## beta-gallium oxide (C2/m), Si incorporated on the Ga sublattice (Si<sub>Ga</sub>), charge +1, on the Ga site with 4 O at 1.84 to 1.87 Å, atom: Ga with 4 O at 1.83 to 1.89 Å, 3.0 Å from the defect
DFT (r2SCAN) results
ground-state partial charge on gallium from Bader analysis: 1.92 e
change in Ga Bader charge relative to the perfect crystal: 0.01 e

## IGZO (P2/m), Rh incorporated on the Ga sublattice (Rh<sub>Ga</sub>), Ga/Zn row ordering, q = +2
DFT (r2SCAN) results
Ga Bader charge averaged over 2 atoms located 3.4 Å from the center of the defect: 1.93 e
Zn Bader charge averaged over 4 atoms located 3.4 Å from the center of the defect: 1.35 e
q<sub>Bader</sub>(In) for one atom 3.7 Å from the defect center: 1.95 e

## gallium arsenide, Ge incorporated on the As sublattice (Ge<sub>As</sub>), charge -1, atom: Ga with 1 Ge at 2.40 Å and 3 As at 2.47 Å, 2.4 Å from the defect
DFT (r2SCAN) results
ground-state partial charge on gallium from Bader analysis: 0.55 e
change in Ga Bader charge relative to the perfect crystal: -0.12 e

## bare GaN(10-10), surface Ga atom (bonded to 3 N, and to Cl of the adsorbate; level with the adsorbate-free surface's top heavy atom) beside reacted SiH2Cl2 (split into ClH2Si (on Ga and N) and Cl (on Ga)), coverage 1.01 per nm²
r2SCAN on r2SCAN+rVV10 geometries results
remark: other products may be lower
initial-state Bader charge of Ga (no core hole): 1.63 e
Bader charge of Ga with the core hole (hole charge included): 1.94 e